Simulation summary

r2SCAN+rVV10+SOC predicts that Hf<sub>2</sub>RhZn (#123) has a density of states within about 0.2 eV of the Fermi energy of 0.544 states/eV per atom and an average Fermi velocity of 4.361 10⁵ m/s.